{"formula": "amorphous oxide of In and Ga in the atomic ratio 1:2", "case": "In atom (bonded to 5 O; 3.85 Å from the defect) at an O vacancy (charge +2; the missing O was bonded to 4 Ga; nearest metals Ga at 2.1 Å, Ga at 2.1 Å, Ga at 2.1 Å, Ga at 2.2 Å and Ga at 3.3 Å)", "xc": "r2SCAN meta-GGA", "remark": "not checked against measurements; a learned potential made the glass; without the cell's charged background, about 0.2 eV higher per unit of positive charge; with the core hole its sign may differ", "In 1s BE shift (initial state only) vs. mean In BE of the defect-free film [eV]": -0.22, "initial-state In 1s core-level binding energy shift relative to the same atom in the defect-free structure [eV]": -0.18}
{"formula": "bare (0001) face of ruthenium", "case": "dichlorobis(cyclopentadienyl)hafnium adsorbed on a full inhibitor layer of acetylacetone (enol) (bound by Hacac → C5H7O2* + ½ H2; 2.5 per nm²), lateral cell area: 1.57 nm²", "xc": "transition-state theory on optB88-vdW//r2SCAN+rVV10", "remark": "not checked against measurements; with estimated vibrations", "Arrhenius parameter E_a of molecular desorption at 250 °C [eV]": 1.01, "log10 of the first-order rate constant for molecular desorption in s⁻¹ at 150 °C": 5.6, "log10 of the first-order rate constant for molecular desorption in s⁻¹ at 250 °C": 7.9, "log10 of the first-order rate constant for molecular desorption in s⁻¹ at 350 °C": 9.5}
{"formula": "c-silicon", "case": "Tc interstitial defect, lowest-energy configuration for each charge state", "xc": "HSE06 hybrid DFT", "hydrostatic strain-induced shift in formation energy for charge state q = -1 at ΔV/V = -1.5%, with E_F at the valence band maximum [meV]": -1, "hydrostatic strain-induced shift in formation energy for charge state q = -1 at ΔV/V = +1.5%, with E_F at the valence band maximum [meV]": 2, "E_f(ε) − E_f(0) for charge state q = -1 with E_F at the VBM, biaxial strain ε = -2% in the (001) plane, most favorable orientation [meV]": -115, "formation energy at -1% strain under [110] uniaxial stress relative to the unstrained crystal, charge state -1, energetically most favourable orientation, Fermi level at the valence band maximum [meV]": -77, "formation energy at +1% strain under [110] uniaxial stress relative to the unstrained crystal, charge state -1, energetically most favourable orientation, Fermi level at the valence band maximum [meV]": -42}
{"formula": "the transition state of the gas-phase protolysis Ir(C2H4)2Cp + N2H4 → Ir(NH2NH)(C2H4)2 + CpH", "case": "singlet path", "xc": "ωB97X-D3(BJ)", "Ir-C distance (breaking bond) [angstrom]": 2.27, "Mayer bond order of the breaking Ir–C bond": 0.91, "H-N distance (breaking bond) [angstrom]": 1.54, "Mayer bond order of the breaking H–N bond": 0.21, "bond-forming Ir···N distance [angstrom]": 2.05, "BO_Mayer(Ir–N) of the forming bond": 0.72}